Simulation summary

Calculations on gaseous FeI(CO)4 (name: tetracarbonyliodoiron) with ωB97M-V//ωB97X-D3(BJ) yield a spin multiplicity of the ground state of 2.

Calculations on randomly placed H atoms on N sites in TaN [Fm-3m] (2.9 per 100 lattice sites, or 6% of the N sites) with DFT (PBEsol) (remark: the perfect host distorts too; part may come from the host's own distortion) yield an rms displacement u_rms of atoms from their lattice sites of 0.14 Å and a largest principal strain against the perfect crystal at equal volume (in any cell, uncertain by up to 2 points) of 1.9 %.

Calculations on an yttrium dopant on a silicon site in alpha-quartz silicon dioxide [P3_221, No. 154] (charge +1, spin 1, about C1 symmetry, nucleus: Y with 7 O at 1.99 to 2.74 Å, part of the defect, 3.24 Å from the atom with the most spin) with r2SCAN on HSE06 geometries (remark: a lower, rearranged state exists) yield an atomic spin population (Voronoi partitioning) of -0.010 electrons.

Calculations on HexSH adsorbed on bare α-MoO3(010) (adsorbed as the whole molecule, 0.77 per square nanometre) with rev-vdW-DF2//r2SCAN+rVV10 (remark: not checked against measurements; the gap nearly closes, so it's sensitive to the cell and method) yield an E_ads (negative for stable adsorption) of -0.49 eV.